Simulation summary

Crystal & Symmetry & Theory & Remark & Result \\
\hline
BiMgZnInO₆ & Pna2₁, #33 & HSE06 with spin-orbit coupling where it matters, at 300 K & - & density of states effective mass for electrons m_de with the HSE06 hybrid functional 0.27 mₑ \\
BaO-terminated cubic perovskite-structured barium zirconate (001) with a gold (001) overlayer & - & r²SCAN+rVV10 & - & interface distance d_int 2.67 Å \\
strontium sulfide (100) on a monoclinic gallium oxide (100) substrate & - & r²SCAN+rVV10 with HSE06 band edges & - & valence band offset ΔE_v (positive if lower in Ga₂O₃) 2.27 eV; conduction band offset ΔE_c (positive if lower in Ga₂O₃) 1.51 eV \\
tungsten trioxide (001) covered by thallium chloride (100) & - & r²SCAN+rVV10 & - & ideal work of separation 0.299 J m⁻²; shortest interatomic distance across the interface 3.33 Å; potential step due to the interface dipole -1.42 eV \\
tin dioxide (110) covered by dinickel germanide (101) & - & r²SCAN+rVV10 & - & shortest interatomic distance across the interface 1.82 Å; potential step due to the interface dipole -1.30 eV \\
Y₂Cu₃Ga & Fmmm, #69 & DFT-r2SCAN & - & mean atomic volume 18.9 Å³/atom \\
PbHfO₄ & P2/c, #13 & DFT-r2SCAN & - & modulus of elasticity in shear 67 GPa; E-modulus 176 GPa \\
Ti₆SnO & P6₃/m, #176 & DFT-r2SCAN & - & E_compound − E_competing phases 63 meV per atom; density of states at the Fermi level 0.61 per eV per atom \\
indium oxide (0001) (corundum type) with an iron (110) overlayer & - & r²SCAN+rVV10 & - & interface distance d_int 1.99 Å \\
Pm-3m NbIr3(100) on Pnma CaZrO3(010) & - & r²SCAN+rVV10 & this method failed a lab check: work of separation & ideal work of separation 2.84 J m⁻² \\
Zr(0001) on Sr-ended SrZrO3(010) (orthorhombic perovskite structure) & - & r²SCAN+rVV10 with HSE06 band edges & - & Schottky barrier to the conduction band 0.712 eV \\
MnFe₄CoRh₂ & P4/nmm, #129 & DFT-r2SCAN & the magnetic order is undecided & highest magnetic moment on any atom 3.86 μB; magnetization 2.16 T; magnitude of the spin polarisation of the Fermi-level density of states 29 %; energy of the lowest non-ferromagnetic order relative to the ferromagnetic state 4 meV per magnetic atom \\
Nb2CoB2 & P4/mbm & DFT-r2SCAN & - & modulus of elasticity in shear 174 GPa; E-modulus 425 GPa \\
cesium bromide (110) on a sodium telluride (111) substrate, lattice match 3 & - & r²SCAN+rVV10 with HSE06 band edges & - & valence band offset ΔE_v (positive if lower in Na₂Te) -1.98 eV; conduction band offset ΔE_c (positive if lower in Na₂Te) 0.865 eV \\
strontium titanate (100) covered by CuAu₃ (100) & - & r²SCAN+rVV10 & - & shortest interatomic distance across the interface 2.11 Å; potential step due to the interface dipole 0.941 eV \\
Ba₄N₂Br & R3̄m, #166 & r²SCAN+rVV10 & - & incompressibility 28 GPa \\
tetragonal zirconia (101) on a zinc germanium nitride (100) substrate, lattice match 2 & - & r²SCAN+rVV10 with HSE06 band edges & - & valence band offset ΔE_v (positive if lower in ZnGeN₂) -2.15 eV; conduction band offset ΔE_c (positive if lower in ZnGeN₂) 0.275 eV \\
Rh(001) on ZrN(001) (rock salt structure) & - & r²SCAN+rVV10 & - & ideal work of separation 3.96 J m⁻²; work of adhesion (lesser of the work of separation and twice the metal surface energy) 3.96 J m⁻²; equilibrium wetting angle θ_eq 73.3 °; interface distance d_int 2.20 Å \\
Ca2Mn2ZnAs2O2 & I4/mmm & DFT-r2SCAN & - & mean atomic volume 16.3 Å³/atom \\
GeAsSe (001) covered by holmium oxide (100) & - & r²SCAN+rVV10 & - & ideal work of separation 0.783 J m⁻²; shortest interatomic distance across the interface 1.76 Å; potential step due to the interface dipole -0.857 eV \\
Fm-3m NaBr(100) on P63/mmc AgAlO2(10-10) & - & r²SCAN+rVV10 & - & ideal work of separation 0.347 J m⁻²; shortest interatomic distance across the interface 2.68 Å; potential step due to the interface dipole -0.383 eV \\
Zr3BeB5 & Cmcm & DFT-r2SCAN & - & ΔH_f -0.94 eV/atom \\
cadmium telluride (110) covered by barium magnesium tungstate (110) & - & r²SCAN+rVV10 & - & ideal work of separation 0.403 J m⁻²; shortest interatomic distance across the interface 2.25 Å; potential step due to the interface dipole -0.729 eV \\
6H silicon carbide (101̄0) covered by iron rhodium (100) & - & r²SCAN+rVV10 & - & shortest interatomic distance across the interface 1.96 Å; potential step due to the interface dipole -0.965 eV \\